## Co2AlSi in P4/mmm, (110) surface, 7.6 Å film
HSE06 results
N(E) within ~0.2 eV of E_F: 0.366 states/eV per atom

## (1 0 0) Mg2Au3Ag4 surface in #12, 8.7 Å thick film
LDA results
N(E) within ~0.2 eV of E_F: 0.299 states/eV per atom

## (10-10) Mg6Ir2Ag surface in #164, 7.9 Å thick film
TASK results
remark: doubtful
N(E) within ~0.2 eV of E_F: 0.380 states/eV per atom

## (0 1 0) CoNiSi2 surface in #26, 17.3 Å thick film
r2SCAN results
N(E) within ~0.2 eV of E_F: 0.367 states/eV per atom

## CoPt2Ni3 in Cm
r2SCAN+rVV10 results
N(E) within ~0.2 eV of E_F: 0.789 states/eV per atom
electron spin polarization in an energy window around E_F: -63.22 %
maximum site-projected spin moment: 2.088 μB

## Pd5Ag2 in C2/c, (001) surface, 7.1 Å film
HSE06 results
N(E) within ~0.2 eV of E_F: 0.709 states/eV per atom

## NbW in P4/nmm
LDA results
N(E) within ~0.2 eV of E_F: 0.591 states/eV per atom
Fermi velocity averaged over the Fermi surface: 7.355 10⁵ m/s

## FePt8 in #139
r2SCAN results
N(E) within ~0.2 eV of E_F: 0.836 states/eV per atom
electron spin polarization in an energy window around E_F: -0.16 %
maximum site-projected spin moment: 3.589 μB

## (0 0 1) ZrCuGe surface in #62, 14.6 Å thick film
r2SCAN+SOC results
N(E) within ~0.2 eV of E_F: 0.559 states/eV per atom

## (0 0 1) Ag2Cu7 surface in #139, 15.2 Å thick film
PBEsol results
N(E) within ~0.2 eV of E_F: 0.320 states/eV per atom

## (0 1 0) AgCuNiSn surface in #40, 13.4 Å thick film
r2SCAN+rVV10 results
N(E) within ~0.2 eV of E_F: 0.460 states/eV per atom

## CaZn2GaSi, thin film exposing the (100) face, slab thickness of about 8 Å, indexed in the ordered cell, Ca atoms nearest the surface replaced with La
r2SCAN results
remark: doubtful
N(E) within ~0.2 eV of E_F: 0.209 states/eV per atom

## (10-10) Fe2Co3Ga surface in #164, 3.4 Å thick film
PBEsol results
N(E) within ~0.2 eV of E_F: 0.985 states/eV per atom
electron spin polarization in an energy window around E_F: -48.72 %
maximum site-projected spin moment: 2.822 μB

## (1 1 0) WMoGe2Si2 surface in #123, 6.9 Å thick film
HSE06 results
N(E) within ~0.2 eV of E_F: 0.593 states/eV per atom

## (1 0 0) PtNi4Cu4 surface in #139, 15.2 Å thick film
PBEsol results
N(E) within ~0.2 eV of E_F: 1.183 states/eV per atom
electron spin polarization in an energy window around E_F: -30.96 %
maximum site-projected spin moment: 0.600 μB

## Nb5Bi in #65
r2SCAN results
N(E) within ~0.2 eV of E_F: 0.770 states/eV per atom